Calculated properties

Compound & Theory & Remark & Result \\
\hline
isolated Ag adatom at the A-type step (square microfacet) of Zr(0001) & transition-state theory on r2SCAN+rVV10 with PBEsol's prefactor & this method missed its lab check on barriers; the slab's magnetism may be an artefact & terrace hopping rate per path at 25 °C 5.6e+10 s⁻¹ \\
isolated Fe adatom at the A-type step (square microfacet) of Cu(111) & transition-state theory on RPBE with r2SCAN+rVV10's prefactor & the same calculation in r2SCAN+rVV10 missed its lab check on barriers; only a scale, as the barrier is under 3 kT & terrace hopping rate per path at 25 °C 2.2e+11 s⁻¹; terrace hopping rate per path at 100 °C 3.5e+11 s⁻¹; terrace hopping rate per path at 250 °C 5.9e+11 s⁻¹; terrace hopping rate per path at 400 °C 7.8e+11 s⁻¹ \\
a single Co adatom at an A step (with a square microfacet) of Ru(0001) & transition-state theory on RPBE with PBEsol's prefactor & the same calculation in r2SCAN+rVV10 missed its lab check on barriers & terrace hopping rate per path at 25 °C 9.5e+07 s⁻¹; terrace hopping rate per path at 100 °C 7.8e+08 s⁻¹; terrace hopping rate per path at 250 °C 8.7e+09 s⁻¹; terrace hopping rate per path at 400 °C 3.3e+10 s⁻¹ \\
single Hf adatom at a close-packed step of V(110) & transition-state theory on PBEsol & the same calculation in r2SCAN+rVV10 missed its lab check on barriers; only a scale, as the barrier is under 3 kT & terrace hopping rate per path at 250 °C 1.4e+11 s⁻¹; terrace hopping rate per path at 400 °C 2.3e+11 s⁻¹ \\